First-principles data

crystal; theory; remark; result
vapor-phase ligand metathesis of MoF5 with Si2H6 giving MoHF4 and SiH3SiH2F; r²SCAN-D4//ωB97X-D3(BJ); not checked against measurements; enthalpy change of the reaction at 298 K -12.8 kJ mol⁻¹
gas-phase reaction Ca(NEt2)2 → Ca(NHEt)(NEt2) + C2H4; CCSD(T)//PBE0-D3(BJ); not checked against measurements; reaction enthalpy ΔHr at T = 298 K 84.5 kJ mol⁻¹
gas-phase ligand exchange SiH3N(CH3)2 + Al(CH3)3 → SiH3CH3 + Al(N(CH3)2)(CH3)2; ωB97M-V//ωB97X-D3(BJ); not checked against measurements; "enthalpy change of the reaction at 298 K -48.5 kJ mol⁻¹; Gibbs free energy of reaction at 100 °C and 1 bar -39.5 kJ mol⁻¹; Gibbs free energy of reaction at 200 °C and 1 bar -37.4 kJ mol⁻¹; Gibbs free energy of reaction at 300 °C and 1 bar -35.3 kJ mol⁻¹; Gibbs free energy of reaction at 400 °C and 1 bar -33.3 kJ mol⁻¹"
vapor-phase ligand metathesis of CrO2Cl2 with Si2H6 giving CrH(O)2Cl and SiH3SiH2Cl; PBE0-D3(BJ)//ωB97X-D3(BJ); "not checked against measurements; a species has a lower, rearranged form"; enthalpy change of the reaction at 298 K 5.7 kJ mol⁻¹
gas-phase reaction Si2H6 → 2 SiH3; r²SCAN-D4//PBE0-D3(BJ); not checked against measurements; reaction enthalpy ΔrH at T = 298 K 297.3 kJ mol⁻¹
the gas-phase reaction cyclo[C(CH3)CH2CH2CHCHCH] → cyclo[C(CH3)CHCH2CHCHCH] + H; PBE0-D3(BJ); not checked against measurements; "reaction enthalpy ΔrH at T = 298 K 299.6 kJ mol⁻¹; ΔS_reaction (T = 298 K, P = 1 bar) 116 J/(mol K)"
the gas-phase reaction WHF3 → WF2 + HF; r²SCAN-D4//PBE0-D3(BJ); "not checked against measurements; spin-orbit coupling is treated only roughly; a ground state's spin is unsure"; reaction enthalpy ΔHr at T = 298 K 296.0 kJ mol⁻¹
vapor-phase ligand metathesis of NiCl2 with Si2H6 giving NiHCl and SiH3SiH2Cl; ωB97M-V//ωB97X-D3(BJ); not checked against measurements; "enthalpy change of the reaction at 298 K 55.8 kJ mol⁻¹; Gibbs free energy of reaction at 100 °C and 1 bar 43.8 kJ mol⁻¹; Gibbs free energy of reaction at 200 °C and 1 bar 40.2 kJ mol⁻¹; Gibbs free energy of reaction at 300 °C and 1 bar 36.5 kJ mol⁻¹; Gibbs free energy of reaction at 400 °C and 1 bar 32.8 kJ mol⁻¹"